With DFT-PBEsol, we obtain for LaYPd2 in P4/mmm a ΔHf of -0.77 eV per atom.
With DFT-PBEsol, we obtain for Ta2W2Re in I4mm a ΔHf of -0.18 eV per atom.
Calculations on TaAgInSn in Pmmm with OFR2 yield a ΔHf of 0.25 eV per atom.
With vdW-DF3-opt2, we obtain for Ti2WIn in P4/mmm a ΔHf of -0.19 eV per atom.
With r2SCAN+rVV10, we obtain for YPd6Si in P4/mmm (remark: doubtful: it includes the strain energy of another functional's geometry) a ΔHf of -0.63 eV per atom.
With optB88-vdW, we obtain for La2PtAuZn4 in Amm2 a ΔHf of -0.65 eV per atom.
With r2SCAN+D3(BJ), we obtain for SrAgBi in I41md a ΔHf of -0.62 eV per atom.
Calculations on Sc3GaP4 in Pm with DFT-r2SCAN yield a ΔHf of -1.08 eV per atom.
With DFT (LDA), we obtain for HfV2B6 in P6/mmm a ΔHf of -0.87 eV per atom.
Calculations on GaAl2Sb3 in C2221 with DFT-r2SCAN yield a ΔHf of -0.25 eV per atom.
With DFT-PBEsol, we obtain for Ti4C3 in R3m a ΔHf of -0.82 eV per atom.
Calculations on ZrVMo in Imma with DFT (LDA) (remark: doubtful: it includes the strain energy of another functional's geometry) yield a ΔHf of -0.09 eV per atom.
With DFT-HSE06, we obtain for ZnSnAsSb in R3m (remark: doubtful: it includes the strain energy of another functional's geometry) a ΔHf of -0.16 eV per atom.
With DFT-r2SCAN, we obtain for Ta2Sn in P63/mmc a ΔHf of 0.18 eV per atom.
Calculations on Ca3Sn2PbS6 in C2/m with DFT-PBEsol yield a ΔHf of -1.36 eV per atom.
With DFT-PBEsol, we obtain for TiMoGe4 in Cmmm a ΔHf of -0.32 eV per atom.
Calculations on Cs2AuH5 in I4mm with DFT-HSE06 yield a ΔHf of -0.16 eV per atom.
With WC, we obtain for HfTiB4 in Pmmm a ΔHf of -1.06 eV per atom.
Calculations on Cu2CdSnSTe3 in Cm with rev-vdW-DF2 (remark: doubtful: it includes the strain energy of another functional's geometry) yield a ΔHf of -0.24 eV per atom.
Calculations on ZrRuRhGa in F-43m with PET-OMat-S (machine-learned potential) yield a ΔHf of -0.75 eV per atom.
Calculations on Cs2SrS2O8 in R-3m with DFT-PBEsol yield a ΔHf of -2.12 eV per atom.
Calculations on KRbGeAs2 in Ima2 with DFT-HSE06 yield a ΔHf of -0.46 eV per atom.
Calculations on TaNbW2 in P2/m with DFT-PBEsol yield a ΔHf of -0.06 eV per atom.
With PET-OMat-S (machine-learned potential), we obtain for Nb10FeCo in I4/mmm a ΔHf of 0.01 eV per atom.